With harmonic transition-state theory on r2SCAN+rVV10//rev-vdW-DF2, we obtain for the dissociation of adsorbed SiF<sub>3</sub>N(CH<sub>3</sub>)<sub>2</sub> to adsorbed N(CH<sub>3</sub>)<sub>2</sub> and SiF<sub>3</sub> on Si-terminated HfSi(210) (lattice constants b < c < a) (remark: the same calculation in rev-vdW-DF2 missed its lab check on barriers; DFT didn't follow the whole path) a log10 of the forward rate constant in s⁻¹ (200 °C) of 7.2, a log10 of the forward rate constant in s⁻¹ (300 °C) of 8.2, a log10 of the forward rate constant in s⁻¹ (400 °C) of 8.8, a log10 of the backward rate constant in s⁻¹ (300 °C, per site at unit coverages) of 5.8 and a log10 of the reaction probability per collision from the gas (300 °C) of -0.9.

With harmonic transition-state theory on RPBE//rev-vdW-DF2, we obtain for the Al(CH<sub>3</sub>)<sub>3</sub>–I bond-breaking step Al(CH<sub>3</sub>)<sub>3</sub>I* → Al(CH<sub>3</sub>)<sub>3</sub>* + I* on Al-terminated D023-ZrAl<sub>3</sub>(110) (remark: an adsorbate has partly split; only an estimate, as no saddle converged) a log10 of the forward rate constant in s⁻¹ (200 °C) of 11.9, a log10 of the forward rate constant in s⁻¹ (300 °C) of 12.1 and a log10 of the forward rate constant in s⁻¹ (400 °C) of 12.2.

Calculations on the point defect W<sub>Hf</sub> in HZO (HfZrO<sub>4</sub>) in Pc, no. 7 (polar orthorhombic phase, Hf and Zr in alternate (001) planes, charge +1, spin 1/2, about C1 symmetry, nucleus: Zr with 7 O at 2.03 to 2.28 Å, 3.49 Å from the atom with the most spin) with DD-PBE0 on HSE06 geometries (remark: hardly checked against measurements for such a metal; the isotropic part is numerically unsure by about 3 MHz; the isotropic part lacks core polarization) yield an isotropic ⁹¹Zr hyperfine coupling a of -8.55 MHz.

With PBEsol ΔSCF on r2SCAN geometries, we obtain for the point defect Sc<sub>Cd</sub> in zinc-blende cadmium telluride (charge +1, atom: Cd with 4 Te at 2.82 to 2.90 Å, 4.7 Å from the defect) (remark: such values missed their lab check, which had only other elements) a core-level Cd 3d binding-energy shift (relative to the perfect crystal) of 0.27 eV.

Calculations on AsH<sub>3</sub> on clean Cu(100) (undissociated, 0.99 molecules/nm²) with r2SCAN+rVV10 (remark: this method missed its lab check) yield an adsorption energy (negative if bound) of -0.82 eV.

Calculations on the band of the skeletal bend at N bonded to two C and Hf (mixed with the skeletal bend at Hf bonded to three N and Si; torsion of CH3 bonded to N; 2 modes per cell) at the reacting site after the step Si-H* + Hf(NMe2)4 → Si-Hf(NMe2)3* + HNMe2 on H-terminated 4H-SiC(0001) (one H per surface Si atom) (slab model with a cell area of 1.0 nm²) with r2SCAN+rVV10 (remark: the product may have lower forms; less sure, as it couples to atoms that were held) yield a share of the named motion in the band of 28 %.

With r2SCAN on PBEsol geometries, we obtain for Ta on Ag's site at the 1/2⟨110⟩ edge dislocation in elemental silver (Ag) in Fm-3m, no. 225 (slip vector 1/2⟨110⟩ on (111), line sense along ⟨112⟩, one defect per 9.9 Å of dislocation length) (remark: this method missed its lab check; only the best place tried, as it's hardly bound or is repelled) a binding energy to the dislocation (positive if they attract) of -0.01 eV.

Calculations on the reaction Ti(N(CH3)2)3(Cp)* → Ti(N(CH3)2)2(Cp)* + N(CH3)2* on Si-terminated C54-TiSi2(111) precovered with 17.6 Ti per nm² (1.82 nm² cell) with harmonic transition-state theory on r2SCAN+rVV10//rev-vdW-DF2 (remark: the same calculation in rev-vdW-DF2 missed its lab check on clean surfaces' barriers; the surface itself rearranges; may be too fast, as any rise to the separated fragments isn't counted) yield a log10 of the reaction probability per collision from the gas (300 °C) of 0.0.

With r2SCAN, we obtain for the Al-B pair (Al on Mo's site and interstitial B) in Mo in Im-3m (108-site supercell, 2.21 Å apart, sharing 4 host neighbours, B beside 5 Mo) a change in the relaxation volume on pairing of 0.2 Å³, a largest displacement of a host atom of 0.40 Å, a Bader charge of Al of 1.27 e, a shortest Al-Mo distance of 2.76 Å, a displacement of Al off the lattice site of 0.01 Å and a Bader charge of B of -1.25 e.

With r2SCAN, we obtain for a C dangling bond (backed by three C) with added H near the interface of SiO2 on diamond(111) (0.9 Å into the diamond from interface 2) (remark: one site in one model; a lower structure may be missing; not checked against measurements) a passivation reaction energy (negative if exothermic) exchanging atoms with H2 molecules (Fermi level at mid-gap of diamond) of -2.14 eV.

Calculations on the point defect Ba<sub>Zr</sub> in monoclinic zirconium dioxide (total spin moment of 1 μB in the -1 charge state and 0 μB in the -2 charge state) with HISS (remark: one charge is never the lowest (negative U)) yield a mass-weighted displacement ΔQ between the charge states (-1/-2) of 4.04 amu^½ Å and a largest displacement of an atom between the charge states (-1/-2) of 0.39 Å.

With r2SCAN with half a core hole, we obtain for an O atom (neighbours Ga at 1.84 Å (which has 4 O), Ga at 1.87 Å (5 O), Ga at 2.06 Å (5 O)) in Ga<sub>2</sub>O<sub>3</sub> with an amorphous structure (quenched, defect-free, sample ID 7, 1 eV broadening applied, energy calibrant: measured ZnO peak) (remark: such values missed their lab check; a learned potential made the glass) an onset of the O K-edge absorption (where the cross-section reaches 0.25 Mb) of 532.53 eV, a centroid of the O K-edge absorption (over 528 to 548 eV) of 539.31 eV and a peak energy of the O K-edge absorption (the only peak) of 539.4 eV.